Simulation summary

formula; space group; case; method; result
Al4Ir2NiRu(10-10) surface; R-3m, no. 166; thickness t = 6.0 Å; PBEsol; "mean nearest-neighbor separation 2.464 angstrom; film thickness t from the outermost nuclear positions 4.825 angstrom; shortest interatomic distance d_min 2.295 angstrom"
ordered Sn0.2Si0.3Ge0.5; C2, no. 5; -; r²SCAN+rVV10; calculated energy gap 0.7 eV